First-principles data

formula & system & theory & remark & log10 of the reactive sticking probability at 300 °C, assuming no blocking by the layer \\
\hline
RuO3(ads) → RuO2(ads) + O(ads) on Ru(0001) at a N precoverage of 5.9 nm⁻² & simulation cell of 1.02 nm² in the surface plane & harmonic transition-state theory on r2SCAN+rVV10//rev-vdW-DF2 & the same calculation in rev-vdW-DF2 missed its lab check on clean surfaces' barriers; any barrier to entering the layer is left out & 0.0 \\
reaction MoCp(CO)2(NO)* → Mo(CO)2(NO)* + (Cp)* on Mo(110) precovered with 11.4 H per nm² & simulation cell of 1.75 nm² in the surface plane & harmonic transition-state theory on r2SCAN+rVV10//rev-vdW-DF2 & the same calculation in rev-vdW-DF2 missed its lab check on clean surfaces' barriers; DFT didn't follow the whole path; may be too fast, as any rise to the separated fragments isn't counted & 0.0 \\
the reaction C2H2* → 2 CH* on Rh(111) precovered with 3.0 CHC per nm² & 1.01 nm² cell & harmonic transition-state theory on optB88-vdW//rev-vdW-DF2 & the same calculation in rev-vdW-DF2 missed its lab check on clean surfaces' barriers; any barrier to entering the layer is left out & 0.0 \\